Computed values

Q: What does HSE06 on r²SCAN+rVV10 geometries give for perovskite SrTiO3 with 5 Ba for Sr in 8 formula units (one quasi-random cell, stress-free) (remark: not checked against measurements)?
A: The E$_{form}$ from 0.375 perovskite-type SrTiO$_3$ and 0.625 perovskite-type BaTiO$_3$ is 18.8 meV per formula unit.